First-principles data

ordered Sc₂Se₁.₅Te₁.₅, isolated sheet
functional: PBE
remark: doubtful
effective mass of electrons: 0.52 mₑ

Sn₂CuAu in Pnnm, orthorhombic, +2% strain along the [010] axis, no transverse cell relaxation
functional: RPBE
theoretical band gap: 0.00 eV